Computed values

We ran DFT (PBE) on the Au film grown at 370 K and 3 ML/s on the Pd(100) substrate strained by −2% and found that its descent barrier is 0.483 eV.